Q: What does r2SCAN meta-GGA give for GaAgAu2 (space group P4/mmm)?
A: The absorption of a small sphere in water (400 to 700 nm) is 18 μm²/μm³ and the absorption of a small sphere in water (700 to 1350 nm) is 2.1 μm²/μm³.